When diffusion of Ti along the Σ9 (221)[1-10] symmetric tilt grain boundary of fcc Rh is calculated with GGA-PBEsol (remark: the same calculation in r2SCAN missed its lab check), the segregation energy from its most stable site in bulk Rh (negative if bound) is -0.18 eV.